With DFT-LDA, we obtain for the (100) face of Sn4GeTe5 in #79 (14.7 Å film) an E_vac − E_VBM of 4.68 eV.
Calculations on the (100) surface of CaTaNO2 in I4/mcm (5.4 Å film) with r²SCAN yield an E_vac − E_VBM of 5.23 eV.
With GGA-PBEsol, we obtain for the (010) face of cadmium tin zinc oxide CdSnZnO3 in #11 (4.4 Å film) an E_vac − E_VBM of 5.47 eV.
With HSE, we obtain for the (010) face of scandium gallium nitride Sc3Ga2N5 in #71 (6.7 Å film) an E_vac − E_VBM of 4.57 eV.